First-principles data

formula, symmetry, system, theory, remark, result
Al5Rh4Ru (101), P4/mmm, t_film = 8.7 Å, DFT-HSE06, -, mean density of states in a window of roughly ±0.2 eV centred on E_F 0.267 states/eV per atom
RhCoCu2Al6, P3m1, -, vdW-DF3-opt2, -, mean density of states in a window of roughly ±0.2 eV centred on E_F 0.312 states/eV per atom
GaNi2Ca, P63/mmc, -, DFT-r2SCAN, -, mean density of states in a window of roughly ±0.2 eV centred on E_F 0.601 states/eV per atom
TaSnSe2, P-6m2, "(11-20) surface, 6.8 Å film", r2SCAN+SOC, -, mean density of states in a window of roughly ±0.2 eV centred on E_F 0.351 states/eV per atom
4Ha-TaSe2, -, "isolated sheet, N = 3 layers", DFT (LDA), -, mean density of states in a window of roughly ±0.2 eV centred on E_F 0.827 states/eV per atom
MgPd5Zn2, I4/mmm, "(100) surface, 10.2 Å film", BEEF-vdW, -, mean density of states in a window of roughly ±0.2 eV centred on E_F 0.219 states/eV per atom
Pd2ZrSr (110), P4/mmm, t_film = 7.2 Å, r2SCAN+SOC, doubtful, mean density of states in a window of roughly ±0.2 eV centred on E_F 0.641 states/eV per atom
FeZn, P4/mmm, "(110) surface, 7.1 Å film", DFT-PBEsol, -, mean density of states in a window of roughly ±0.2 eV centred on E_F 0.481 states/eV per atom; DOS spin polarization near E_F -37.95 %; highest spin moment of any atom 2.484 Bohr magnetons
AlBa2 (010), C2/m, t_film = 9.1 Å, vdW-DF2, -, mean density of states in a window of roughly ±0.2 eV centred on E_F 1.325 states/eV per atom
Pd7V5 (110), C2/m, t_film = 10.3 Å, DFT-PBEsol, -, mean density of states in a window of roughly ±0.2 eV centred on E_F 1.151 states/eV per atom
MoW2Ta (110), P4mm, t_film = 4.5 Å, SG4, -, mean density of states in a window of roughly ±0.2 eV centred on E_F 1.195 states/eV per atom
Ni2Ru2Mo (110), I4mm, t_film = 3.7 Å, DFT-PBEsol, -, mean density of states in a window of roughly ±0.2 eV centred on E_F 1.500 states/eV per atom